DFT results

compound, space group, system, method, remark, result
hexagonal SnPt₂Li, #194, (0001)-plane biaxial strain: +0.75%, SCAN, doubtful, DOS near E_F (about ±0.2 eV) 0.383 states/eV per atom
tetragonal CuS, #131, -, r²SCAN, -, DOS near E_F (about ±0.2 eV) 0.379 states/eV per atom; average band velocity magnitude at E_F 6.411 10⁵ m/s
D023 Al₃Hf, -, +2% uniaxial strain parallel to [001], PBEsol, -, DOS near E_F (about ±0.2 eV) 0.265 states/eV per atom; elastic strain energy 3.799 meV atom⁻¹; longitudinal stress in uniaxial tension (+) or compression (−) 3.822 GPa
La2TiScO6, P4/mmm, -, r²SCAN, -, DOS near E_F (about ±0.2 eV) 0.408 states/eV per atom